formula, case, theory, remark, "ΔΦB,n,top relative to the unmodified interface [eV]"
(0001)-oriented wurtzite Al0.67Sc0.33N between shorted (111)-oriented platinum electrodes, "8 cation planes, ordered alloy with zigzag minority-cation chains, fcc Pt in-plane strained to the film, abrupt interfaces and one domain, metal atoms of the top electrode's first plane replaced by Mo, polarization pointing out of the film at the top interface", TASK on r²SCAN+rVV10 geometries, not checked against measurements; an electrode reconstructed, -0.86
polar Pca2_1 Hf0.5Zr0.5O2(001) slab between the Ti faces of two TiN(111) electrodes shorted together, "8 cation planes, ordered alloy model, TiN in the rock-salt structure strained to fit the film, abrupt interfaces with a single polar domain, P counted from cubic fluorite, top-interface first electrode plane with its metal swapped for Mo, polarized toward the top interface", LDA on r²SCAN+rVV10 geometries, not checked against measurements; the reference film became distorted at an interface, 1.35